Computed values

PBEsol run on VPd5 (space group Cmmm) finished: density of states within about 0.2 eV of the Fermi level = 1.033 states/eV per atom, spin polarisation near the Fermi level = 24.87 %, shear modulus (Hill average) = 80.47 GPa, Young's modulus (Hill average) = 214.1 GPa, largest spin moment on one atom = 0.541 μB, Poisson's ratio (Hill average) = 0.330
BEEF-vdW run on Hg2Ag3 (space group C2/m) finished: density of states within about 0.2 eV of the Fermi level = 0.267 states/eV per atom